* tetragonal Ag2AuSiSe4 [I-42m]: r²SCAN+rVV10 ΔHf -0.2 eV/atom
* K2BaSrBr6 [P21/c]: r²SCAN+rVV10 ΔHf -2.2 eV/atom
* orthorhombic Ni2GeSe3 [Imm2]: r²SCAN ΔHf -0.2 eV/atom
* tetragonal YMn9Si4 [I4/mcm]: r²SCAN ΔHf -0.3 eV/atom